Calculated properties

r²SCAN predicts that a neutral Zr-on-Sr antisite in Sr2Ag2ZrS5 (C2/m) (30-atom cell) has a mean outward NN displacement Δr around the defect of -0.265 Å and a largest host-atom relaxation distance of 0.413 Å.